DFT results

[SevenNet-0 (machine-learned potential)] LaTaO2S2 [R-3m, No. 166]: E_form = -2.13 eV/atom
[optB86b-vdW] V2Pt2SSe7 [P3m1, No. 156] (remark: doubtful: it includes the strain energy of another functional's geometry): E_form = -0.52 eV/atom
[MACE-MPA-0 (machine-learned potential)] Nb2Cd3Bi4 [P-43m]: E_form = 0.37 eV/atom
[PET-OMat-S+D3(BJ) (machine-learned potential)] Al2PAs [Cm, No. 8]: E_form = -0.49 eV/atom